Crystal & System & Theory & d(N–N) of the cleaved bond in the product [Å] & MBO of the cleaved N–N bond in the product & Length of the new copper–nitrogen bond in the reaction product [Å] & Mayer bond order between the newly bonded Cu and N atoms in the product & q$_{Hirshfeld}$(Cu) in the product [e] \\
\hline
gas-phase oxidative addition Cu(acac) + N2H4 → Cu(acac)(NH2)2 & acac: acetylacetonate & ωB97X-D3(BJ) & 2.51 & 0.12 & 1.83 & 0.96 & 0.63 \\